Calculated properties

tetragonal Al4LaY5 (P4/mmm), neutral vacant Al site (VAl) (site 1 of 2), 40-atom supercell, elemental reference states by PET-OMat-S (machine-learned potential) → defect formation enthalpy ΔH_f 1.36 eV
trigonal ordered In0.5Ga0.5S0.25Se0.75 (P3m1), neutral vacant Se site (VSe) (site 5 of 6), 48-atom supercell, elemental reference states by rVV10 → defect formation enthalpy ΔH_f 2.74 eV
trigonal ordered Cd0.25Zn0.75S0.75Se0.25 (P3m1), neutral vacant S site (VS) (site 3 of 6), 48-atom supercell, elemental reference states by r2SCAN+D4 → defect formation enthalpy ΔH_f 3.90 eV
rhombohedral La3MoO6 (R-3), neutral interstitial Cu (Cu_i), 40-atom supercell, elemental reference states by AM05 (remark: not the ground state; doubtful: it includes the strain energy of another functional's geometry) → defect formation enthalpy ΔH_f 3.12 eV
rhombohedral HPoRb3 (R-3m), neutral vacant H site (VH), 35-atom supercell, elemental reference states by r2SCAN+D3(BJ)-ATM (remark: doubtful: it includes the strain energy of another functional's geometry) → defect formation enthalpy ΔH_f 1.21 eV
hexagonal Co3MoRh3Ta (P-6m2), neutral vacant Co site (VCo), 24-atom supercell, elemental reference states by LDA (remark: doubtful: it includes the strain energy of another functional's geometry) → defect formation enthalpy ΔH_f 2.57 eV
rhombohedral ordered Sn0.0625Ge0.9375 (R3m), neutral vacant Ge site (VGe) (site 5 of 15), tin-rich, 48 atoms/cell by r²SCAN (remark: doubtful) → defect formation enthalpy ΔH_f 2.60 eV
In3As2Sb (P-3m1), neutral As-on-In antisite (next to 6 As), 24-atom cell, from the pure elements by MS-PBEl (remark: doubtful: it includes the strain energy of another functional's geometry) → defect formation enthalpy ΔH_f 0.37 eV
trigonal Al3Fe8Nb (P3m1), neutral vacant Al site (VAl) (next to 3 Al, 12 Fe and 1 Nb), 36-atom supercell, elemental reference states by r²SCAN → defect formation enthalpy ΔH_f 3.48 eV
In3Al3P5As (Pmm2), neutral P vacancy (site 3 of 5), 24-atom cell, from the pure elements by MACE-MPA-0 (machine-learned potential) → defect formation enthalpy ΔH_f 3.54 eV
CaGaI3 (C2/m), neutral Ga vacancy, 30-atom cell, from the pure elements by GGA-PBEsol → defect formation enthalpy ΔH_f 0.76 eV
rhombohedral Ba2BiO6Ta, neutral vacant Bi site (VBi), 40-atom supercell, elemental reference states by HSE (remark: doubtful: it includes the strain energy of another functional's geometry) → defect formation enthalpy ΔH_f 5.80 eV
trigonal Pd2Y3Zn (P-3m1), neutral vacant Y site (VY) (next to 4 Pd and 4 Zn), 36-atom supercell, elemental reference states by GAM (remark: doubtful: it includes the strain energy of another functional's geometry) → defect formation enthalpy ΔH_f 2.71 eV
hexagonal tellurium(VI) oxide (P6322), neutral vacant O site (VO), oxygen-rich, 48 atoms/cell by LDA (remark: doubtful: it includes the strain energy of another functional's geometry) → defect formation enthalpy ΔH_f 2.21 eV
monoclinic HfO6Ti2 (Cm), neutral native O interstitial (O_i), 36-atom supercell, elemental reference states by r²SCAN → defect formation enthalpy ΔH_f 1.64 eV
triclinic BaFeN3 (P-1), neutral vacant N site (VN) (site 1 of 3), 30-atom supercell, elemental reference states by optB88-vdW (remark: doubtful: it includes the strain energy of another functional's geometry) → defect formation enthalpy ΔH_f 1.41 eV
In4BSb5 (Cm), neutral Sb vacancy (next to 1 B), 30-atom cell, from the pure elements by HSE (remark: doubtful: it includes the strain energy of another functional's geometry) → defect formation enthalpy ΔH_f 2.42 eV
monoclinic GeSi13 (Cm), neutral vacant Si site (VSi) (site 13 of 13), germanium-rich, 28 atoms/cell by TPSS (remark: doubtful: it includes the strain energy of another functional's geometry) → defect formation enthalpy ΔH_f 3.34 eV
cubic CoCuNiSi (F-43m), neutral Si on the Ni site (SiNi), 32-atom supercell, elemental reference states by r2SCAN+rVV10 → defect formation enthalpy ΔH_f 1.57 eV
triclinic S5Se3TaW3 (P1), neutral vacant S site (VS) (site 2 of 5), 24-atom supercell, elemental reference states by N12 (remark: doubtful: it includes the strain energy of another functional's geometry) → defect formation enthalpy ΔH_f 3.15 eV
Sc4CSe3 (Cmmm), neutral Se interstitial, 32-atom cell, from the pure elements by r²SCAN → defect formation enthalpy ΔH_f 1.99 eV
monoclinic ordered ZnS0.5Se0.5 (Pm), neutral S on the Se site (SSe) (site 3 of 3), 24-atom supercell, elemental reference states by SevenNet-l3i5 (machine-learned potential) → defect formation enthalpy ΔH_f -0.17 eV
hexagonal ordered HfAs0.5P0.5 (P63/mmc), neutral As on the P site (AsP), 32-atom supercell, elemental reference states by r²SCAN → defect formation enthalpy ΔH_f 0.80 eV
rhombohedral ordered K0.5Na0.5SrBr3 (R3), neutral vacant Br site (VBr) (site 2 of 2), 30-atom supercell, elemental reference states by r²SCAN → defect formation enthalpy ΔH_f 4.47 eV
hexagonal ordered SrAuP0.5As0.5 (P-6m2), neutral interstitial Li (Li_i), 24-atom supercell, elemental reference states by HSE (remark: doubtful: it includes the strain energy of another functional's geometry) → defect formation enthalpy ΔH_f 1.51 eV
MgTi2Rh3 (P4/mmm), neutral Mg vacancy, 24-atom cell, from the pure elements by HSE (remark: doubtful: it includes the strain energy of another functional's geometry) → defect formation enthalpy ΔH_f 2.31 eV
monoclinic AsGa6InSb6 (Cm), neutral vacant Sb site (VSb) (site 3 of 6), 42-atom supercell, elemental reference states by PBEsol+D3(BJ) (remark: doubtful: it includes the strain energy of another functional's geometry) → defect formation enthalpy ΔH_f 1.43 eV
Zr3MoRu2Si3 (Cm), neutral Si vacancy (next to 1 Mo, 2 Ru and 6 Zr), 27-atom cell, from the pure elements by GGA-PBEsol → defect formation enthalpy ΔH_f 4.18 eV
hexagonal GaHf4N2Zn (P-6m2), neutral vacant Hf site (VHf) (site 2 of 2), 32-atom supercell, elemental reference states by PET-OMat-S (machine-learned potential) → defect formation enthalpy ΔH_f 2.76 eV
CaAlB3O7 (Cmme), neutral O vacancy (site 2 of 3), 48-atom cell, from the pure elements by r²SCAN → defect formation enthalpy ΔH_f 6.89 eV
BaYPt2P2 (P-3m1), neutral Ba vacancy, 24-atom cell, from the pure elements by mBEEF (remark: doubtful: it includes the strain energy of another functional's geometry) → defect formation enthalpy ΔH_f 3.72 eV
monoclinic AuMnO3 (P21/m), neutral vacant O site (VO) (next to 1 Au and 2 Mn), 30-atom supercell, elemental reference states by r2SCAN+rVV10 (remark: not the ground state) → defect formation enthalpy ΔH_f 2.84 eV